Computed values

formula & symmetry & method & remark & mixing energy relative to In₄PAs₂Sb and Ga₄PAs₂Sb in the Pmm2 structure [meV atom⁻¹] \\
\hline
InGa₃PAs₂Sb & No. 25 & r2SCAN meta-GGA & doubtful: it includes the strain energy of another functional's geometry & 0.357 \\